First-principles data

compound	space group	theory	result
P3PdSi2	Imm2	r2SCAN	palladium 4d density of states at the Fermi energy per eV per palladium atom 0.25; silicon 3p density of states at the Fermi energy per eV per silicon atom 0.029; phosphorus 3p density of states at the Fermi energy per eV per phosphorus atom 0.094
Au2Cs6O	P21/c	r2SCAN	DOS(E_F) (with SOC) 0.64 per eV per atom